First-principles data

1. Hf2ZrSnS7Te (space group Cm, #8), superlattice with 1/1 periodicity: r2SCAN+D3(BJ) average distance between Zr and its 6 nearest neighbours 2.571 Å, average distance between Sn and its 6 nearest neighbours 2.644 Å